Calculated properties

Crystal & Symmetry & System & Functional & Basal-plane ρλ [10⁻¹⁶ Ω m²] & ρ × λ parallel to the c axis [10⁻¹⁶ Ω m²] \\
\hline
Au & Fm-3m & -3% uniaxial strain along [001] & OFR2 & 8.318 & 8.552 \\